DFT-HSE06 gives an N dangling bond backed by three Ga, with the N replaced by S, near the Al2SiO5/GaN(0001) interface (1.2 Å deep in GaN, interface 2, N-face (000-1) GaN/Al2SiO5) (remark: one site in one model; shallow levels aren't counted) a stable charge state across the GaN band gap of 0.00 e.
DFT-HSE06 gives an N vacancy near the interface of Si3N4 on GaN(1-100) (4.1 Å into the amorphous Si3N4 from interface 2, at a site bonded to 3 Si) (remark: one site in one model; shallow levels aren't counted) a stable charge state across the GaN band gap of 1 e.